Computed values

* Lu₃Co₂Zn (P4/mmm, tetragonal): GAM net magnetic moment μ 0.13 μB/atom